{"compound": "tetragonal Hf5CP4", "space_group": "I4/m, no. 87", "method": "LAK", "remark": "doubtful: it includes the strain energy of another functional's geometry", "formation energy from the elements [eV/atom]": -1.17}
{"compound": "CuPt-ordered In2PAs", "method": "GGA-PBEsol", "formation energy from the elements [eV/atom]": -0.19}
{"compound": "monoclinic BiSbBr6", "space_group": "C2, no. 5", "method": "SevenNet-0+D3(BJ) (machine-learned potential)", "formation energy from the elements [eV/atom]": -0.94}
{"compound": "GeSiO4", "space_group": "P21/c", "method": "r²SCAN", "formation energy from the elements [eV/atom]": -2.33}
{"compound": "rock-salt ZnO", "space_group": "Fm-3m", "method": "SevenNet-0 (machine-learned potential)", "formation energy from the elements [eV/atom]": -1.34, "experiment": "ZnO (zincite, P63mc): formation enthalpy = -348.3 kJ/mol (298 K)"}
{"compound": "tetragonal NbMo3Co8 intermetallic", "space_group": "P-4m2, no. 115", "method": "MACE-MPA-0 (machine-learned potential)", "formation energy from the elements [eV/atom]": -0.01}
{"compound": "orthorhombic Pb4TeS2Se", "space_group": "Pmmm, no. 47", "method": "r²SCAN", "formation energy from the elements [eV/atom]": -0.59}
{"compound": "tetragonal Ba2SrPbSn4O12", "space_group": "I4/mmm, no. 139", "method": "GGA-PBEsol", "remark": "doubtful: it includes the strain energy of another functional's geometry", "formation energy from the elements [eV/atom]": -2.11}
{"compound": "NbWSi4", "space_group": "C2/m", "method": "GGA-PBE", "formation energy from the elements [eV/atom]": -0.41}
{"compound": "monoclinic Ba2Bi2O2Se3", "space_group": "C2/m, no. 12", "method": "SevenNet-l3i5 (machine-learned potential)", "formation energy from the elements [eV/atom]": -1.52}
{"compound": "Ga3Te2S", "system": "sheet", "method": "GGA-PBEsol", "formation energy from the elements [eV/atom]": -0.39}
{"compound": "rhombohedral Zr3CN", "space_group": "R-3, no. 148", "method": "GGA-PBE", "remark": "doubtful: it includes the strain energy of another functional's geometry", "formation energy from the elements [eV/atom]": -1.15}
{"compound": "K4AgAuAs2", "space_group": "C2/m", "method": "PET-MAD-S 1.6 (machine-learned potential)", "formation energy from the elements [eV/atom]": -0.58}
{"compound": "trigonal FeCo2 intermetallic", "space_group": "P-3m1, no. 164", "method": "revPBE", "remark": "doubtful: it includes the strain energy of another functional's geometry", "formation energy from the elements [eV/atom]": 0.07}
{"compound": "Sn2S3Te", "space_group": "P21/m", "method": "r²SCAN", "remark": "doubtful: it includes the strain energy of another functional's geometry", "formation energy from the elements [eV/atom]": -0.35}
{"compound": "HfTi2Ta2NbN6", "space_group": "Pmm2", "method": "GGA-PBE", "formation energy from the elements [eV/atom]": -1.30}
{"compound": "MgZnCd4O6", "space_group": "P3m1", "method": "r²SCAN", "remark": "doubtful: it includes the strain energy of another functional's geometry", "formation energy from the elements [eV/atom]": -1.48}
{"compound": "orthorhombic tin bismuth selenide (SnBi2Se3)", "space_group": "Immm, no. 71", "method": "GGA-PBE", "formation energy from the elements [eV/atom]": -0.25}
{"compound": "orthorhombic PdNiGeSi", "space_group": "Pmc21, no. 26", "method": "PET-OMat-S (machine-learned potential)", "formation energy from the elements [eV/atom]": -0.40}
{"compound": "monoclinic Ga8Se7S", "space_group": "Cm, no. 8", "system": "sheet, 1 layer", "method": "PET-OMAD-S (machine-learned potential)", "remark": "doubtful: it includes the strain energy of another functional's geometry", "formation energy from the elements [eV/atom]": -0.56}
{"compound": "Ge2Al2S5", "space_group": "P-3m1", "method": "rev-vdW-DF2", "formation energy from the elements [eV/atom]": -0.77}
{"compound": "hexagonal In7Bi intermetallic", "space_group": "P-6m2, no. 187", "method": "GGA-PBEsol", "formation energy from the elements [eV/atom]": 0.02}
{"compound": "monoclinic scandium aluminum nitride (Sc3Al2N5)", "space_group": "C2/m, no. 12", "method": "GGA-PBEsol", "formation energy from the elements [eV/atom]": -1.72}
{"compound": "tetragonal CaNiGeH", "space_group": "P4/nmm, no. 129", "method": "PET-OMat-S (machine-learned potential)", "formation energy from the elements [eV/atom]": -0.52}